Computed values

compound, space group, case, method, remark, result
amorphous InZnO_x (In/Zn = 1/5), -, "Zn atom (bonded to 4 O; 3.68 Å from the defect) at interstitial H (charge -1; as H on metal; nearest metals In at 1.8 Å, Zn at 2.7 Å, In at 2.8 Å, Zn at 2.9 Å and Zn at 2.9 Å)", r2SCAN, "such values missed their lab check; a learned potential made the glass; usually not the lowest form at this charge; includes a lasting rearrangement of the glass; the sign means little, as η is near 1", quadrupole coupling C_Q of ⁶⁷Zn 7.0 MHz; field-gradient asymmetry η 0.92
Ta(CH3)3Cl2(a) → Ta(CH3)3Cl(a) + Cl(a) on Si-terminated TaSi2(10-12) predosed to a coverage of 6.5 I atoms/nm², -, 1.53 nm² surface supercell, optB88-vdW//rev-vdW-DF2, "the same calculation in rev-vdW-DF2 missed its lab check on clean surfaces' barriers; the surface itself rearranges; an adsorbed state may be short-lived; the saddle has no imaginary mode on a rigid slab; the layer rearranges into a higher form than its reference, and a lower one may exist; the search may have missed a lower arrangement of the layer; the saddle is mainly another motion than the bond's breaking", activation barrier from the adsorbed reactant 1.83 eV
"In-Ga-Zn oxide (amorphous, 1:3:6 metal atomic ratio)", -, "O atom (bonded to 1 In, 1 Ga and 2 Zn; 3.19 Å from the defect) at an O vacancy (charge +2; the missing O was bonded to 3 In and 1 Zn; nearest metals Zn at 2.4 Å, In at 2.4 Å, In at 2.5 Å, In at 2.7 Å and In at 2.9 Å)", HSE06 on r2SCAN geometries, such values missed their lab check; a learned potential made the glass; includes a lasting rearrangement of the glass, quadrupole coupling C_Q of ¹⁷O -1.39 MHz
reaction MoH2Cp2* + H* → MoHCp2* + H2* on Mo/N-terminated β-Mo2N(001), -, -, optB88-vdW//rev-vdW-DF2, "the same calculation in rev-vdW-DF2 missed its lab check; an adsorbate's ring lies on the surface, and has nearly left its metal; only an estimate, as no saddle converged", activation barrier from the separately adsorbed reactants 2.32 eV
NiCl on Ni/Si-terminated NiSi(111) with 7.8 preadsorbed Ni atoms/nm², -, 1.16 nm² surface supercell, rev-vdW-DF2, -, net Bader charge on the adsorbate -0.51 e; work function change on adsorption 0.11 eV; highest harmonic wavenumber of the adsorbate 282 cm-1
GaP (gallium(III) phosphide), "F-43m, no. 216", "Li interstitial at the Ga-core 30° Shockley partial dislocation, Burgers vector 1/6⟨112⟩, line along ⟨110⟩, glide plane (111), core structure: glide set, with its core atoms paired along the line, one defect per 15.4 Å of line", r2SCAN, "this method missed its lab check in Si; includes the potential of a charged line, which depends on the cell", "binding energy to the dislocation (positive if they attract, Fermi level 0.42 eV above the valence band) 0.78 eV; binding energy to the dislocation (positive if they attract, Fermi level 1.47 eV above the valence band) 0.78 eV"
Mo2C (dimolybdenum carbide), "Pbcn, no. 60", "Sn dissolved, chemical potentials bounded by the elemental phases or spontaneous vacancy formation, competing compounds not considered", optB86b-vdW on r2SCAN geometries, the same calculation in r2SCAN missed its lab check; this route is in doubt, "equilibrium activation energy of diffusion by Mo vacancies, from its most stable site (Mo-rich) 5.16 eV; equilibrium activation energy of diffusion by Mo vacancies, from its most stable site (C-rich) 4.88 eV"
AlN(10-10) with OH and H coadsorbed one per site on all first-layer Al and N atoms respectively, -, "band of the Al-O stretch of O bonded to Al and Hf (mixed with the Hf-O stretch of O bonded to Al and Hf; one mode per cell) at the reacting site after the step O-H* + Hf(NMe2)4 → O-Hf(NMe2)3* + HNMe2, 0.9 nm² supercell", r2SCAN+rVV10, the product may have lower forms, mean length of the stretching bonds 1.711 Å